Simulation summary

* TmHg (space group Pm3̄m): PBE+D3+U net magnetic moment μ 0.72 μ_B/atom
* LiC (space group Immm), -2% biaxial strain in the (001) plane: HSE06@PBE calculated direct band gap 4.485 eV
* cubic lanthanum titanium trioxide (space group Pm3̄m): DFT (LDA) near-Fermi-level density of states (DOS, window half-width ≈ 0.2 eV) 0.402 states/eV per atom
* Zn₂SnGeO₆ (space group R3), +2.25% biaxial strain in the (0001) plane: DFT-PBE average electron effective mass 0.17 m₀
* CoFeB (space group Ima2): DFT-PBEsol calculated band-gap energy 0.00 eV
* SnSiS4 (space group I-4): DFT-PBEsol bulk modulus 19 GPa
* ordered Sn₀.₂Si₀.₈C (space group I4̄): DFT-PBEsol reciprocal of the direction-averaged inverse hole effective mass 0.478 m₀, Hill shear modulus 159.9 GPa, modulus of elasticity (Hill average) 379.6 GPa, C11 382.4 GPa, C12 93.13 GPa
* AlH₂F (space group P4/mmm): DFT-PBEsol heat of formation -1.13 eV atom⁻¹
* HfPtS₄ (space group P2/m): r2SCAN+rVV10 (remark: without LO-TO splitting) highest-frequency Γ mode without LO–TO splitting 352 1/cm
* h-boron nitride, +2% biaxial strain in the (0001) plane: rev-vdW-DF2 ΔE vs. the undeformed cell 22.55 meV atom⁻¹, average in-plane stress (tensile positive) 19.58 GPa
* Fe₂OS (space group R3̄m), on the lattice of Co2OS: DFT-PBE (remark: doubtful) near-Fermi-level density of states (DOS, window half-width ≈ 0.2 eV) 0.507 states/eV per atom
* MnZn₅O₆ (space group P3m1), +1.5% uniaxial strain along [11-20]: DFT-PBE mean atomic volume 12.7 Å³/atom
* In2AlP2Sb (space group Imm2), -2% biaxial strain in the (001) plane: WC calculated direct band gap 0.293 eV
* Ga3InN4 (space group P-43m): DFT-PBEsol Hill shear modulus 87.51 GPa, modulus of elasticity (Hill average) 224.3 GPa, C11 239.7 GPa, C12 137.3 GPa, C44 125.3 GPa
* BiIn₃Se₂Te₄ (space group Imm2): DFT-r2SCAN mean atomic volume 29.5 Å³/atom
* B2 nickel monoaluminide (space group Pm3̄m), -1.6% biaxial strain in the (110) plane: EAM (force field) minimum optical phonon frequency ω_min at the Γ point (imaginary modes negative) 318.8 1/cm
* LiBe₂Ge₂ (space group P4/nmm): PET-MAD-S 1.6 (machine-learned potential) Hill shear modulus 35.44 GPa, modulus of elasticity (Hill average) 91.19 GPa, C11 118.8 GPa, C12 52.97 GPa, C13 34.01 GPa, C33 163.7 GPa
* ordered Ta₀.₅Nb₀.₅Al₂ (space group P2): DFT-PBEsol mean atomic volume 16.3 Å³/atom
* ordered AlAs₀.₂₅Sb₀.₇₅ (space group I4̄2m), -1.2% biaxial strain in the (001) plane: PBE0@PBE calculated band-gap energy 2.22 eV
* Mg4S2SeTe (space group P3m1): DFT-PBEsol average electron effective mass 0.23 m₀
* Na₂S (sodium sulfide) (space group Pnma): mBJ calculated band-gap energy 4.78 eV
* CoNiSnSi (space group P4mm), -1.5% biaxial strain in the (001) plane: DFT (LDA) mean magnitude of the group velocity on the Fermi surface 3.612 10⁵ m/s, ΔE vs. the undeformed cell 2.272 meV atom⁻¹, average in-plane stress (tensile positive) -1.690 GPa
* ordered GaSe₀.₂₅S₀.₇₅ (space group P6̄m2): rev-vdW-DF2 average electron effective mass 0.16 m₀
* NbSe2, sheet, -2.4% biaxial strain in its plane: WC calculated band-gap energy 0.00 eV